Simulation summary

r2SCAN predicts that TaNbVW (F-43m) has a density of 13.03 g/cm³, a mean distance to the nearest neighbour of 2.761 Å, a lattice constant a of 6.376 Å and a mean distance from the Ta site to its 8 nearest neighbours of 2.761 Å. In experiments on TaNbVW (Im-3m), the density is 12.65 g/cm³ (polycrystal, as-cast).
r2SCAN predicts that RbCuTe (P63/mmc) has a density of 4.942 g/cm³, a mean distance to the nearest neighbour of 2.961 Å, a lattice constant a of 4.467 Å, a lattice constant c of 10.76 Å and a mean distance from the Rb site to its 12 nearest neighbours of 3.726 Å.
r2SCAN gives Mg5Zr3 (I4/mmm) a density of 3.704 g/cm³, a mean distance to the nearest neighbour of 3.080 Å, a lattice constant a of 4.348 Å, a lattice constant c of 18.75 Å and a mean distance from the Zr site to its first shell of neighbours of 3.300 Å.
HSE06+D3 predicts that SeP2O6F2 (P-3) has a density of 3.156 g/cm³, a mean distance to the nearest neighbour of 1.562 Å, a lattice constant a of 4.943 Å and a mean distance from the Se site to its 6 nearest neighbours of 1.997 Å.